{"compound": "BInTi2", "space_group": "P63/mmc, No. 194", "method": "r2SCAN", "D_calc [g/cm^3]": 5.67, "energy relative to competing phases [meV per atom]": 123, "cohesive energy per atom [eV per atom]": 4.94, "electronic DOS g(E_F) [per eV per atom]": 0.58}